Simulation summary

## AcBr3 (P63/m)
r2SCAN+rVV10 and r2SCAN results
electron Frohlich coupling: 3.17
electron polaron binding: 66 meV
electron polaron mass: 1.4 m_e
mean longitudinal polar phonon: 20 meV

## Sr$_{6}$ScAl(BO$_{3}$)$_{6}$ (R$\bar{3}$, #148)
DFT (r2SCAN) results
electron Frohlich coupling: 17.0
hole Frohlich coupling: 13.8
mean longitudinal polar phonon: 60 meV